compound & space group & case & theory & calculated widest gap near the Fermi level [eV] & calculated gap between filled and empty levels [eV] & lab value \\
\hline
indium gallium zinc oxide & R3m & neutral O-site vacancy (next to 3 Ga), 28-atom cell & HSE06@PBE & 2.191 & 2.191 & undoped InGaZnO4 (R-3m): band gap = 3.5 eV (single crystal) \\
B$_{3}$N$_{2}$P & Cm & neutral P antisite on the N site (site 4 of 4), 36-atom cell & HSE06@PBE & 1.633 & 1.633 & - \\
TiSiC$_{2}$ & P6$_{3}$mc & - & DFT (r2SCAN) & 1.227 & 1.227 & - \\
yttrium trifluoride & Pnma & Ti incorporated on the Y sublattice, 12.5% Ti & DFT-PBE & 4.193 & 0.658 & - \\